DFT results

According to PBE+D3(BJ), WSeTe (R3m) has a cell volume per atom of 22.1 Å3/atom.